Computed values

Compound; Symmetry; Case; Theory; Remark; Result; experiment
Pt2GeSi; P2_1/m, no. 11; -; PBE; -; density of states within about 0.2 eV of the Fermi level 0.263 states/eV per atom; -
FeCoPd2; Cmmm; -; PET-OMat-S (machine-learned potential); without LO-TO splitting; top optical phonon 253 cm⁻¹; -
MgZnSn2O6; R3, no. 146; -; MACE-MPA-0 (machine-learned potential); -; "shear modulus (Hill average) 57.72 GPa; Young's modulus (Hill average) 153.1 GPa; elastic constant C11 269.2 GPa; elastic constant C12 125.2 GPa; elastic constant C13 84.10 GPa; elastic constant C33 215.7 GPa"; -
TiRu; R-3m, no. 166; -; PBEsol; -; "density 8.505 g/cm³; mean distance to the nearest neighbour 2.599 Å; lattice constant a 2.910 Å; lattice constant c 11.90 Å; mean distance from the Ti site to its 12 nearest neighbours 2.754 Å"; -
TaNbWC3; P-62m; -; RPBE; doubtful: it includes the strain energy of another functional's geometry; energy relative to the P-6 order -0.574 meV/atom; -
FeGa2Te4; P-42m, no. 111; at a pressure of 6 GPa; PBE; -; "lattice constant a 5.733 Å; lattice constant c 5.773 Å; density 6.175 g/cm³; mean distance to the nearest neighbour 2.551 Å; shortest distance from Te to its first shell of neighbours 2.527 Å; longest distance from Te to its first shell of neighbours 2.611 Å"; -
Co3Cu3Al2; Fmmm, no. 69; -; PBEsol; -; energy of formation -0.2 eV per atom; -
GST; Cm, no. 8; -3% biaxial strain in (001), no Poisson relaxation; HSEsol; -; calculated band gap 0.0 eV; unstrained Ge2Sb2Te5 (phase not stated): optical gap 0.5 eV (polycrystal, optical absorption)
dicobalt silicide; Fm-3m, no. 225; -; PBE; -; bulk modulus 186 GPa; -
KAlTe2; I4/mcm; -1% biaxial strain in the (001) plane; PBEsol; -; static permittivity 10; -
TaWGe2Si2; C2/m; -; PBEsol; -; "shortest distance from Si to its first shell of neighbours 2.676 Å; longest distance from Si to its first shell of neighbours 2.730 Å"; -
MnP-type FeAs; Pnma; -; PBEsol; "not the ground state; doubtful"; energy of formation -0.3 eV per atom; formation enthalpy -43.51 kJ/mol (westerveldite, 298.15 K)